Computed values

ZnSn(BO3)2 [R-3]; r2SCAN meta-GGA; volume: 9.6 Å³ per atom
O in Al20Ga26In2N48 at +1.5% strain; VASP (PBEsol, Makov-Payne); (+/−) depth: -0.646 eV; optical ionisation energy: 0.177 eV
B2 YPd; DFT (PBE); net moment: 0.00 μB per atom
zinc-doped silicon with a dopant concentration of 10^15.1 cm⁻³, grown at 1100 °C under a hydrogen partial pressure of 10^−2 bar and subsequently annealed at 675 °C; VASP (PBEsol with hybrid band edges) (remark: in holes, at the solubility limit); log10 of the doping limit per cm³: 16.57
Ni(pyrazine)2SnF6 at +0.5% strain; r2SCAN-D4; binding of CO2: 65.2 kJ/mol; binding of C2H2: 59.6 kJ/mol; binding of Xe: 31.6 kJ/mol
hafnium(IV) sulfide [P63mc]; vdW-DF-cx; calculated least direct gap: 1.86 eV
NdCoAl2 [Cmcm]; r2SCAN meta-GGA; energy of formation: -0.43 eV per atom
LuOF [F-43m]; r2SCAN meta-GGA; density: 9.46 g/cm³; energy above competing phases: 74 meV/atom; cohesive energy: 6.76 eV/atom